DFT results

crystal  symmetry  system  method  remark  result
isolated neutral Zn–W atom pair  -  most stable electronic state found  scalar-relativistic r2SCAN  -  highest occupied molecular orbital energy at a separation of 0.8 Å -4.21 eV; highest occupied molecular orbital energy at a separation of 0.9 Å -3.86 eV; highest occupied molecular orbital energy at a separation of 1 Å -4.02 eV; highest occupied molecular orbital energy at a separation of 1.1 Å -4.34 eV; highest occupied molecular orbital energy at a separation of 1.2 Å -4.29 eV; highest occupied molecular orbital energy at a separation of 1.3 Å -4.60 eV
interstitial O in amorphous InGaZnO4  -  at a site where it rests at charge 0 as a peroxide ion, with O bonded to Ga at 1.84 Å, In at 2.18 Å, and O bonded to Zn at 1.98 Å, Zn at 2.02 Å  r2SCAN meta-GGA  a learned potential made the glass; not checked against measurements, and a related check on crystals missed; one site in one model  (0/-2) thermodynamic transition level above the valence band edge 0.67 eV
isolated neutral Se–Ir atom pair  -  Φ = V/V$_{C}$, with V$_{C}$ the bare-nucleus Coulomb repulsion, lowest electronic state found  scalar-relativistic r2SCAN  not checked against measurements; lacks spin-orbit coupling, which matters here  V(r)/[Z₁Z₂e²/(4πε₀r)] at a separation of 1.8 Å -4.38e-05; V(r)/[Z₁Z₂e²/(4πε₀r)] at a separation of 2 Å -0.000199
loss of one H atom from adsorbed CH$_{3}$CH(CH$_{3}$)OH to the Rh(111) surface, leaving CH$_{3}$C(CH$_{3}$)OH* and H*  -  -  optB88-vdW//rev-vdW-DF2  the same calculation in rev-vdW-DF2 missed its lab check  transition-state energy relative to the adsorbed reactant 0.88 eV; transition-state level on the energy profile, with the gas-phase reactant as zero -0.02 eV
4-layer stack of InSe in AbbA BccB AbbA BccB stacking  -  stacking written from the bottom layer up, anion sites capitalized, field-effect doping with two symmetric gates, 300 K electronic temperature, no relaxation upon doping, top vacuum referenced to bottom vacuum, both extrapolated to the midpoint between the two surface atomic planes  rev-vdW-DF2  the same calculation in r2SCAN+rVV10 missed its lab check  electrostatic potential difference across the stack at an electron concentration of 3×10¹³ cm⁻² -11.8 mV
OH-terminated amorphous Al$_{2}$O$_{3}$ (7.2 OH nm⁻²)  -  reaction HexSH → C6H13S* + H* (by S-H scission; HexSH = hexanethiol), cell footprint 1.11 nm²  r2SCAN+rVV10  one patch of a glass that a learned potential made; the slab has a lower form  Bader charge on the reacting Al atom in the transition state 2.57 e; Bader charge on the reacting O atom in the transition state -1.58 e; Bader charge on the reacting S atom in the transition state -0.62 e; Bader charge on the reacting H atom in the transition state 0.46 e
polar orthorhombic (space group No. 29) ZrO$_{2}$ with Sn on 6.25% of cation sites and uncompensated V_O on 1.56% of the O sublattice  -  0 GPa, Zr$_{30}$Sn$_{2}$O$_{63}$ quasirandom supercell, single configuration  HSE06 hybrid DFT  not checked against measurements  tr(ε^S)/3 (static, relative) 25.5; average ion-clamped dielectric constant ε$_{∞}$ 4.75; clamped static relative permittivity along a (long axis) 21.2; constant-strain static dielectric constant, b-axis component 26.9; ε$_{33}$^S (static, polar axis c) 28.3
an extra Rh atom in amorphous W50Si20N30  -  relaxed from the largest voids, mean over sites  PBEsol on r2SCAN geometries  not checked against measurements; a learned potential made the glass  solution energy referenced to bulk Rh 0.07 eV
threefold-coordinated Si atom bonded to two Si and one O, close to the interface of HfO$_{2}$/SiO$_{2}$ on Si(001)  -  0.6 Å into the Si from interface 1, the upper (001) face of Si against SiO2, total charge 0, reaction: Si-H + HCl → Si-Cl + H2  HISS + transition-state theory with a kT/h prefactor  one path at one site in one model; the products have a lower arrangement; not checked against measurements  log10(k$_{rev}$/s⁻¹) with zero-point energy correction at 125 °C -12.5; log10(k$_{rev}$/s⁻¹) with zero-point energy correction at 400 °C -1.9
Si  Fd-3m  cleavage through a sheet of Zn on Si sites in the (111) plane, 1.95 Zn per nm² or 1 per 4 primitive cells of the plane, neutral cell, cut between atomic planes 2.36 Å apart  r2SCAN meta-GGA  -  largest local moment μ$_{max}$ for a cleavage gap opened by 1.4 Å without relaxation 0.16 Bohr magnetons; largest local moment μ$_{max}$ for a cleavage gap opened by 2.2 Å without relaxation 0.24 Bohr magnetons; maximum local magnetic moment at large rigid separation 0.26 Bohr magnetons
zinc-blende GaP  F-43m  vacancy of Ga next to a vacancy of P, charge -3, spin 1/2, about Cs symmetry, nucleus: P with 4 Ga at 2.35 to 2.41 Å, 2.41 Å from the atom with the most spin  HSE06 hybrid DFT  the isotropic part lacks core polarization  eigenvalue of A(³¹P) closest to zero 134 MHz; ³¹P A-tensor principal component of second-largest magnitude 137 MHz; strongest principal phosphorus-31 hyperfine coupling 179 MHz
reaction TaCp(CO)4* → Ta(cyclo[CCHCHCHCH])(CO)4* + H* on Si-terminated TaSi2(10-12)  -  -  harmonic transition-state theory on optB88-vdW//rev-vdW-DF2  the same calculation in rev-vdW-DF2 missed its lab check on barriers; the surface itself rearranges  log10 k$_{f}$(200 °C) in s⁻¹ 3.1; log10 k$_{f}$(300 °C) in s⁻¹ 4.9; log10 k$_{f}$(400 °C) in s⁻¹ 6.1; log10 of the backward rate constant in site⁻¹ s⁻¹ at 300 °C and unit coverages 1.2; log₁₀ of the surface reaction probability per collision from the gas phase at 300 °C -4.6